Computed values

When the LiSr4B3N6 (211) surface (space group No. 229) is calculated with r2SCAN+rVV10 (remark: may be polar), the specific surface energy is 1.4 J/m^2. When SrCuTeF (space group P4/nmm) is calculated with BSE on r2SCAN, the linear dichroism in F K-edge XAS is 1.03 Mb and the energy of the first F K-edge peak below the conduction band minimum (BSE) is -0.2 eV.